First-principles data

Task: estimate the MACE-MPA-0 (machine-learned potential) result for Ge2V3C3Sn2 (P3m1).
Answer: wavenumber of the lowest-lying optical phonon at the Brillouin zone centre (negative if imaginary) 30.68 cm^-1

Task: estimate the PBEsol result for Pb2ZrGeO6 (Amm2) (-1.2% biaxial strain in the (100) plane).
Answer: wavenumber of the lowest-lying optical phonon at the Brillouin zone centre (negative if imaginary) 48.43 cm^-1, mean high-frequency relative permittivity 6.032 and static refractive index n(0) averaged over directions 2.456

Q: What does PBE give for ordered CdSe0.5Te0.5 (P3m1) (+0.75% biaxial strain in the (0001) plane)?
A: The wavenumber of the lowest-lying optical phonon at the Brillouin zone centre (negative if imaginary) is 31.12 cm^-1.

Task: estimate the EAM (force field) result for Pt6CuAl (P4/mmm).
Answer: wavenumber of the lowest-lying optical phonon at the Brillouin zone centre (negative if imaginary) 75.04 cm^-1